First-principles data

| Compound | Space group | System | Method | Result |
|---|---|---|---|---|
| PdPtAgGa | I4/mmm | +2% (001) biaxial strain, out-of-plane dimension fixed | DFT-HSE06 | DOS within ~0.2 eV of EF 0.228 states/eV per atom; E(ε) − E(0) 11.46 meV per atom; average in-plane normal stress (+ tensile, − compressive) 5.689 GPa |
| ScRh3B2 | P6/mmm | - | DFT-PBEsol | DOS within ~0.2 eV of EF 0.436 states/eV per atom; polycrystalline shear modulus in the Voigt-Reuss-Hill approximation 114.2 GPa; Young's modulus (Voigt–Reuss–Hill average) 295.8 GPa; elastic stiffness c11 404.9 GPa; elastic stiffness c12 126.8 GPa; elastic stiffness c13 190.4 GPa |
| GeSi7C2 | R3m | at 6 GPa | GFN1-xTB (tight binding) | DOS within ~0.2 eV of EF 0.085 states/eV per atom |
| FePtSi2 | P4/mmm | - | DFT-HSE06 | DOS within ~0.2 eV of EF 0.204 states/eV per atom; spin polarization near EF 12.77 %; largest on-site spin moment 2.144 Bohr magnetons |